r2SCAN+rVV10 gives the etch step (*Si)GeH2F + H2O(g) → *SiH + GeH2F(OH)(g) (H2O breaking the last Ge-Si back bond) on (111) surface of silicon with every outermost atom terminated by a single hydrogen atom (1.15 nm² supercell) (remark: its k-points omit Γ, so the gap may be too wide) a vacuum-referenced energy of the slab's lowest unoccupied state after reaction and desorption of any volatile product of -3.62 eV.

HSE06-D3(BJ)//r2SCAN+rVV10 predicts that the etch reaction HfF4(s) + 3 H2(g) → HfH3F(g) + 3 HF(g) of bulk HfF4 (space group C2/c) (remark: only r2SCAN+rVV10 has a lab check's verdict) has an overall reaction energy per atom removed of 8.77 eV.

PBEsol + Boltzmann transport predicts that N-adsorbed hcp Ru(0001) surface with one N adatom per surface cell (surface cell area 101 Å²) (remark: the same calculation in r2SCAN missed its lab check) has a 1 - p (0 for a specular surface) of 0.444, a thickness-normalized surface resistivity contribution, Δρ·t per surface, thick film of 3.19 μΩ cm nm, a diffuse scattering cross-section per defect, σ_diff of 41.5 Å² and a defect contribution to resistivity times film thickness, relative to the clean surface and normalized to 1 defect/nm² of 2.98 μΩ cm nm.

ωB97M-V//ωB97X-D3(BJ) predicts that gaseous ReI4⁺ (triplet, cation of: rhenium tetraiodide) (remark: the singlet is spin-contaminated, so the true gap is probably about twice this) has an E(singlet) − E(triplet) of 0.24 eV.